First-principles data

| Crystal | Symmetry | Case | Functional | Remark | Formation energy E_f [eV] |
|---|---|---|---|---|---|
| Ti2Al | P63/mmc | neutral Ti vacancy (11-fold site), 36-atom cell, Al-rich | HSE | doubtful: it includes the strain energy of another functional's geometry | 1.50 |
| Fr2GeP2 | Ibam | neutral point defect Ge_{i}, 30-atom cell, from the pure elements | r2SCAN+D3(BJ)-ATM | - | 2.01 |
| Pd6AuSb2 | C2/m | neutral point defect V_{Pd} (next to 1 Au, 8 Pd and 3 Sb), 36-atom cell, from the pure elements | r²SCAN | - | 0.78 |
| SrPbTeO6 | P312 | neutral point defect H_{i}, 27-atom cell, from the pure elements | rev-vdW-DF2 | doubtful: it includes the strain energy of another functional's geometry | 0.09 |